Calculated properties

According to r2SCAN, LaF₃ (space group P-3c1) has a formation energy from the elements of -4.51 eV per atom. Measurements on LaF3 (P-3c1) find a formation enthalpy of -1699 kJ/mol.